Computed values

PBEsol gives a neutral V<sub>Ba</sub> center (site 1 of 2) in 1:2 ordered perovskite barium magnesium niobate (30-atom host supercell, chemical potentials taken from the elemental phases) a defect formation energy of 9.36 eV.